First-principles data

gaseous Mg(OiPr)2, name: diisopropoxomagnesium
functional: binary-encounter-Bethe (BEB) theory on G0W0 levels//ωB97X-D3(BJ)
remark: this method missed its lab check
peak value of the total electron ionisation cross-section Q_ion: 24.3 Å²